DFT results

We ran HISS on Hf-site Tc in baddeleyite-type HfO2 (net spin moment: 1 μB for charge -2, 0 μB for charge -3) (remark: one charge is never the lowest (negative U); a lower electronic state was found; such values missed their lab check) and found that its vertical absorption energy for exciting an electron from the defect at charge -3 to the conduction band is 1.88 eV. We ran DD-r2SCAN on Li on Zr's site in monoclinic ZrO2 in P21/c (net spin 1 μB at charge -2 and 0 μB at charge -3) (remark: one charge is never the lowest (negative U); the host also self-traps holes; such values missed their lab check) and found that its vertical absorption energy for exciting a valence band electron to the defect at charge -2 is 3.34 eV.